Simulation summary

[PBE] MoGeHf in I4mm: density of states within about 0.2 eV of the Fermi energy = 0.412 states/eV per atom, ⟨vF⟩ = 3.071 10⁵ m/s
[LDA] MoOs2Al in Fm-3m: density of states within about 0.2 eV of the Fermi energy = 0.596 states/eV per atom, ⟨vF⟩ = 3.636 10⁵ m/s, Hill shear modulus = 123.8 GPa, Young's modulus (Voigt–Reuss–Hill average) = 328.4 GPa, elastic stiffness c11 = 443.6 GPa, elastic stiffness c12 = 249.7 GPa
[SCAN] HfTa2Si6 in C222, under biaxial strain of +0.8% in the (010) plane: density of states within about 0.2 eV of the Fermi energy = 0.208 states/eV per atom
[PBE] Pd2GeSi in P21/m: density of states within about 0.2 eV of the Fermi energy = 0.280 states/eV per atom, Hill shear modulus = 49.56 GPa, Young's modulus (Voigt–Reuss–Hill average) = 131.8 GPa
[SCAN] Ti2ZrC3 in I4/mmm, on the lattice of Ti2VC3: density of states within about 0.2 eV of the Fermi energy = 0.109 states/eV per atom
[PBEsol] TiNiAl2 in I4/mmm, +4.5% uniaxial strain along [001]: density of states within about 0.2 eV of the Fermi energy = 1.072 states/eV per atom, ⟨vF⟩ = 2.031 10⁵ m/s, highest spin magnetic moment among all atomic sites = 0.000 μB
[rSCAN] TiNiSi2 in P4/mmm, +2.4% uniaxial strain parallel to [001]: density of states within about 0.2 eV of the Fermi energy = 0.474 states/eV per atom, ⟨vF⟩ = 4.382 10⁵ m/s
[PBE] PtNi3Si4 in Pm, at 5 GPa: density of states within about 0.2 eV of the Fermi energy = 0.286 states/eV per atom
[r2SCAN] SrNiOTe in Cmcm (remark: doubtful): density of states within about 0.2 eV of the Fermi energy = 0.327 states/eV per atom
[PBEsol] RuCo3Ge2Si2 in Cm: density of states within about 0.2 eV of the Fermi energy = 0.583 states/eV per atom
[rev-vdW-DF2] SnPtSe4 in P-3m1: density of states within about 0.2 eV of the Fermi energy = 0.187 states/eV per atom
[PBEsol] Sr2TiBiO6 in P4/mmm (remark: doubtful): density of states within about 0.2 eV of the Fermi energy = 0.066 states/eV per atom